First-principles data

1. Pt3Se4Te2 (R3, no. 146), substitutional arsenic impurity at the tellurium site (site 2 of 2), 1/8 substitution: DFT (r2SCAN) density of states within about 0.4 eV of the Fermi level 0.250 states/eV per atom
2. BaCa5As6 (Amm2): DFT (PBEsol) density of states within about 0.4 eV of the Fermi level 0.166 states/eV per atom, energy of mixing from CaAs and BaAs in the P-62m structure 36.29 meV/atom
3. TaCo6Al5 (Cmmm, no. 65): DFT (r2SCAN) density of states within about 0.4 eV of the Fermi level 0.398 states/eV per atom, spin polarisation near the Fermi level 45.46 %, largest spin moment on one atom 0.630 μB
4. Ag3Au3In2 (C2, no. 5): DFT (r2SCAN) (remark: doubtful) density of states within about 0.4 eV of the Fermi level 0.307 states/eV per atom
5. Mo2V2S3Se5 (Pm), Ta substituting for V (site 2 of 2), 1 in 4: DFT (LDA) density of states within about 0.4 eV of the Fermi level 0.556 states/eV per atom
6. ZrIr2Pd (P4/mmm, no. 123): optB88-vdW density of states within about 0.4 eV of the Fermi level 0.697 states/eV per atom
7. PtNi2Cu3Al6 (P4mm, no. 99), neutral nickel antisite on the copper site (next to 8 Al, 5 Cu and 1 Ni), simulation box of 48 atoms: OFR2 density of states within about 0.4 eV of the Fermi level 0.262 states/eV per atom
8. Hf3NbTi2C6 (C2/m, no. 12), neutral hafnium antisite on the titanium site, simulation box of 24 atoms: r2SCAN+SOC density of states within about 0.4 eV of the Fermi level 0.180 states/eV per atom
9. HfTi3Al2C2 (P3m1, no. 156), neutral native carbon interstitial, simulation box of 32 atoms: r2SCAN-L density of states within about 0.4 eV of the Fermi level 0.423 states/eV per atom
10. L21 TaCo2Al, substitutional bismuth impurity at the tantalum site, 1/8 substitution: MS-PBEl density of states within about 0.4 eV of the Fermi level 0.243 states/eV per atom, spin polarisation near the Fermi level 90.98 %, net spin moment of the cell 16 μB, largest spin moment on one atom 1.197 μB
11. Ru4Rh5 (I4/mmm, no. 139): AM05 density of states within about 0.4 eV of the Fermi level 1.024 states/eV per atom
12. Ba3ZrTa2O9 (P4/mmm, no. 123), neutral native zirconium interstitial, simulation box of 30 atoms: HISS density of states within about 0.4 eV of the Fermi level 0.194 states/eV per atom
13. WC-type HfS (P-6m2), Cl substituting for S, 1 in 18: MGGAC density of states within about 0.4 eV of the Fermi level 0.249 states/eV per atom
14. Ti3NbN4 (Pm-3m), V substituting for Nb, 1 in 4: hybrid DFT (HSE06) density of states within about 0.4 eV of the Fermi level 0.369 states/eV per atom
15. Sr2Pt3AuGe4 (P-4m2, no. 115): DFT (PBEsol) density of states within about 0.4 eV of the Fermi level 0.439 states/eV per atom
16. Ti2RuAl3 (P63/mmc, no. 194), neutral interstitial hydrogen, simulation box of 36 atoms: DFT (LDA) density of states within about 0.4 eV of the Fermi level 0.935 states/eV per atom